Zn8S3Se2Te3 in Pm, substitutional P impurity at the Se site (site 2 of 2), on 1 of 4 sublattice sites by AM05 (remark: doubtful: it includes the strain energy of another functional's geometry) => substitution energy 1.51 eV
Pt4PdZn5 in P4/mmm, (110)-oriented surface, 8.0 Å thin film by HISS => work function 4.55 eV
BeCdHgTe3 in Cm, (010)-oriented surface, 6.5 Å thin film by PBEsol => ionization energy 5.17 eV
CaY2In9 in P4/mmm, Sn substituting for In (site 1 of 4), 1 in 18 by HSE06 => density of states within about 0.4 eV of the Fermi energy 0.411 states/eV per atom